1. α-Al2O3 (space group R-3c), interstitial Ag, charge +2, spin 1/2, about Ci symmetry, nucleus: O with 4 Al at 1.92 to 2.10 Å and 1 Ag at 2.07 Å, 2.07 Å from the atom with the most spin, mean of 4 alike: HSE06 hybrid DFT (remark: the sign means little, as η is near 1) C$_Q$(¹⁷O) 2.78 MHz, quadrupolar asymmetry parameter η$_Q$ 0.94
2. ferroelectric orthorhombic hafnium(IV) oxide, C-for-O substitution next to a Ti-for-Hf substitution, charge -1, spin 1/2, on the O site with 3 Hf at a mean 2.10 Å, about C1 symmetry, nucleus: O with 2 Hf at 2.02 to 2.12 Å and 1 Ti at 2.10 Å, 2.66 Å from the atom with the most spin: r2SCAN on HSE06 geometries (remark: this charge is never the stable one; the electron may be partly the host's own) C$_Q$(¹⁷O) 1.74 MHz, spin-up minus spin-down electron count in the atom's Voronoi cell 0.039 electrons